* clean (110) surface of GaSb, neutral Mg atom on Ga's site, surface cell area 1.58 nm²: r²SCAN+rVV10 (remark: this method missed its lab check) ΔE_seg(L6→L1, the top layer), negative for favourable segregation -0.17 eV, segregation energy, 6th atomic layer → 2nd atomic layer (negative = favourable) -0.22 eV, 6th-to-3rd-layer segregation energy, negative when segregation is favoured -0.01 eV, E_seg, 6th → 4th layer (negative if favorable) -0.02 eV
* clean (110) surface of InP, neutral Ga atom on In's site, surface cell area 1.47 nm²: RPBE//r²SCAN+rVV10 (remark: r2SCAN+rVV10 missed its lab check) ΔE_seg(L6→L1, the top layer), negative for favourable segregation 0.04 eV, segregation energy, 6th atomic layer → 2nd atomic layer (negative = favourable) 0.00 eV, 6th-to-3rd-layer segregation energy, negative when segregation is favoured -0.02 eV, E_seg, 6th → 4th layer (negative if favorable) 0.00 eV
* clean GaSb(110), neutral P atom on Sb's site, 1.58 nm² cell: r²SCAN+rVV10 (remark: this method missed its lab check) ΔE_seg(L6→L1, the top layer), negative for favourable segregation 0.15 eV, segregation energy, 6th atomic layer → 2nd atomic layer (negative = favourable) -0.09 eV, 6th-to-3rd-layer segregation energy, negative when segregation is favoured 0.05 eV, E_seg, 6th → 4th layer (negative if favorable) -0.01 eV
* clean (110) surface of InSb, neutral C atom on Sb's site, surface cell area 1.80 nm²: RPBE//r²SCAN+rVV10 (remark: r2SCAN+rVV10 missed its lab check) ΔE_seg(L6→L1, the top layer), negative for favourable segregation 0.42 eV, segregation energy, 6th atomic layer → 2nd atomic layer (negative = favourable) -0.09 eV, 6th-to-3rd-layer segregation energy, negative when segregation is favoured 0.14 eV, E_seg, 6th → 4th layer (negative if favorable) -0.02 eV